Calculated properties

| crystal | symmetry | case | functional | remark | result |
|---|---|---|---|---|---|
| SnCu3 | I4/mmm | - | DFT-r2SCAN | - | resistivity times mean free path along worst axis 10.2 ×10⁻¹⁶ Ω m² |
| Pd3HoS4 | Pm-3n | - | DFT-r2SCAN | - | nearest neighbours (Pd–S) 2.35 Å; nearest neighbours (Ho–S) 2.88 Å |
| strontium hexafluorosilicate | R-3 | - | DFT-r2SCAN | - | gap slope with pressure 238 meV/GPa; calculated gap slope with log volume -3.34 eV; calculated least direct gap slope with log volume -3.54 eV; hydrostatic bulk modulus 14.0 GPa |
| SnCa2Sb4 | P-4m2 | - | r2SCAN+rVV10 | - | absorption of a small sphere in water (400 to 700 nm) 15 μm²/μm³; absorption of a small sphere in water (700 to 1350 nm) 7.4 μm²/μm³ |
| PrMg | Pm-3m | - | DFT-r2SCAN | - | elastic constant (C11) 51.7 GPa; elastic constant (C12) 30.6 GPa; elastic constant (C44) 38.4 GPa |
| FeNi3Te4 | P-43m | - | DFT-r2SCAN | - | mean Bader basin volume (Ni) 14.9 Å³; mean Bader basin volume (Fe) 12.6 Å³; mean Bader basin volume (Te) 31.0 Å³ |
| Os2Pr3O10 | C2/m | - | DFT-r2SCAN | - | sizes of spin moments without 4f moments (with spin-orbit coupling, Os) 0.51 μB |
| PtCr2O6 | Pnnm | - | r2SCAN+U | - | field gradient Vzz (Cr) 4.28 ×10²¹ V/m²; field gradient's asymmetry (Cr) 0.94; quadrupole coupling size (Cr) 15.5 MHz; highest NQR line (Cr) 8.82 MHz |
| MgNiAs | R-3m | - | DFT-r2SCAN | - | unscreened plasma energy of free electrons 4.30 eV; least unscreened plasma energy over polarisations 4.15 eV; lowest plasmon 17.30 eV; sunlight absorbed by an opaque piece 56 %; daylight through a 10 nm film 46 %; width of hyperbolic range 0.00 eV |
| IrLa6Se5 | C2/m | - | r2SCAN+rVV10 | - | elastic constant (C11) 110 GPa; elastic constant (C12) 42.1 GPa; elastic constant (C13) 49.3 GPa; elastic constant (C22) 106 GPa; elastic constant (C23) 48.3 GPa; elastic constant (C33) 98.2 GPa |
| LaRh6GeAs3 | P-6m2 | - | DFT-r2SCAN | - | states at the Fermi level per eV per atom of its element (La 5d) 0.32; states at the Fermi level per eV per atom of its element (La 4f) 0.049; states at the Fermi level per eV per atom of its element (Rh 4d) 0.63; states at the Fermi level per eV per atom of its element (Ge 4s) 0.014; states at the Fermi level per eV per atom of its element (Ge 4p) 0.17; states at the Fermi level per eV per atom of its element (As 4s) 0.032 |
| C12H9Cl4N2O2 | P-1 | - | r2SCAN+rVV10 | - | volume 11.2 Å³/atom |
| SnCo4S8 | F-43m | - | DFT-r2SCAN | - | electron density of states mass 0.78 m_e; effective density of conduction states at 300 K 1.7e+19 per cm³; distance to the next conduction band 0.35 eV; hole mass 4.2 m_e; hole density of states mass 19 m_e; effective density of valence states at 300 K 2.1e+21 per cm³ |
| IrAlPtO6 | P-31c | - | DFT-r2SCAN | - | mean Bader basin volume (Pt) 12.5 Å³; mean Bader basin volume (Al) 3.1 Å³; mean Bader basin volume (Ir) 11.2 Å³; mean Bader basin volume (O) 10.4 Å³ |
| Ni6HfSi4 | P-6m2 | - | DFT-r2SCAN | - | resistivity times mean free path along worst axis 17.7 ×10⁻¹⁶ Ω m² |
| NaScBr3 | P-1 | - | r2SCAN+rVV10 | - | energy above hull 52 meV/atom; cohesive energy 3.70 eV/atom; density 3.83 g/cm³ |
| SrCr3O13P3 | P2_1/m | - | DFT-HSE06 | - | calculated least direct gap 2.85 eV |
| RhCa3NaO6 | R-3c | - | DFT-r2SCAN | - | hole mass (in the ab plane) 2.5 m_e; hole mass (along c) 8.9 m_e |
| NaTlInCl6 | P-31c | - | r2SCAN+rVV10 | - | calculated band gap 0.36 eV |
| AgNaRbAs | P2_1/m | - | r2SCAN+rVV10 | - | quadrupole coupling size (As) 46.1 MHz; highest NQR line (As) 25.6 MHz |
| C7H7ClO4 | P-1 | - | r2SCAN+rVV10 | - | energy above hull 173 meV/atom; cohesive energy 4.91 eV/atom; density 1.70 g/cm³ |
| Cs3Mn2Cl7 | I4/mmm | - | DFT-HSE06 | - | sizes of the largest moments within atomic spheres (Mn) 4.47 μB |
| Y4C2O | Imma | - | DFT-r2SCAN | - | mean interband ε2 from 800 to 2500 nm 9.7 |
| Sc3Hf3MnSb2 | P-62m | 121Sb Mössbauer spectrum | DFT-r2SCAN | - | isomer shift against InSb (Sb) 1.93 mm/s; quadrupole coupling (Sb) -0.35 mm/s; field gradient Vzz (Sb) 0.80 ×10²¹ V/m²; field gradient's asymmetry (Sb) 0.00 |
| wurtzite-stannite MnCu2SiSe4 | - | - | DFT-r2SCAN | - | quadrupole coupling size (Mn) 12.8 MHz; highest NQR line (Mn) 3.83 MHz; field gradient Vzz (Si) 0.27 ×10²¹ V/m²; field gradient's asymmetry (Si) 0.33 |
| MnCu2NaCl6 | C2/c | - | r2SCAN+U | - | formation energy -1.23 eV/atom |
| Cs2SnI4 | I4/mmm | - | r2SCAN + spin-orbit coupling | - | valence spin splitting 0.00 meV; valence spin splitting coefficient α 0.00 eV Å; conduction spin splitting 0.00 meV; conduction spin splitting coefficient α 0.00 eV Å |
| Al2Ni7Sc3 | R-3m | - | DFT-r2SCAN | - | formation energy -0.53 eV/atom |
| Mn3K4F10 | I4/mmm | - | r2SCAN+U | - | volume 15.4 Å³/atom |
| InCuBaP2 | C2/m | - | DFT-r2SCAN | elastically unstable | elastic constant (C46) 1.3 GPa |
| Cd2SeO3F2 | Pnma | - | r2SCAN + spin-orbit coupling | - | valence spin splitting 0.00 meV; valence spin splitting coefficient α 0.00 eV Å; conduction spin splitting 0.00 meV; conduction spin splitting coefficient α 0.00 eV Å |
| CsUBr5 | C2/c | - | r2SCAN+U shifted to the HSE06 gap | - | refractive index at 589 nm (at 12° from c) 1.78; refractive index at 589 nm (at 37° from a) 1.85; refractive index at 589 nm (along b) 1.86 |